Calculated properties

| compound | space group | system | theory | result |
|---|---|---|---|---|
| ordered MgTe₀.₅Se₀.₅ | P-4m2 | temperature: 300 | Boltzmann equation in PET-MAD, on a structure that the potential relaxed and DFT didn't | ratio of coherences' conductivity κC to total lattice thermal conductivity at 300 K (Boltzmann equation, machine-learned force field) 0.34 %; 4-phonon scattering normalised by total scattering for heat-transporting modes at 300 K (phonon Boltzmann equation, MLFF) 14.8 %; thermal-conductivity-weighted median phonon mean free path at 300 K from the BTE with a machine-learning interatomic potential 101.8 nm; phonon thermal conductivity along a at 300 K from the BTE with MLIP force constants 15.07 W m-1 K-1; lattice thermal conductivity κb at 300 K from BTE calculations with an ML potential 15.07 W m-1 K-1; MLIP-based BTE lattice thermal conductivity along c at 300 K 13.37 W m-1 K-1 |
| Tl₂Ca | P6₃/mmc | - | r2SCAN meta-GGA | ρ_calc 8.59 g/cm3; E_compound − E_competing phases -3 meV atom⁻¹; energy of cohesion 2.45 eV atom⁻¹; density of states at the Fermi energy 0.24 per eV per atom |
| Hf₂Si₃ | I-4m2 | (112) surface plane | r2SCAN+rVV10 | E_surf 1.91 J/m^2 |
| A15 Mo₃Ge | Pm-3n | - | DFT (PBEsol) | K0 258 GPa |